Simulation summary

HSE06+D3 gives C2H8MgN2O4Te2 [P21/c] (at 8 GPa) a volume per atom of 10.7 Å3/atom.
PET-OMat-S (machine-learned potential) gives Mo8Ir [I4/mmm] (remark: without LO-TO splitting) a top zone-centre optical mode of 238 1/cm.
PBEsol gives CaSbO$_3$ [No. 148] a volume per atom of 13.6 Å3/atom.
r2SCAN predicts that TiCo$_3$ [No. 166] (remark: doubtful) has a D(E) averaged from about 0.4 eV below to about 0.4 eV above E$_F$ of 0.883 states/eV per atom, a spin polarisation near the Fermi level of -74.95 % and a highest spin moment of any atom of 1.444 μB.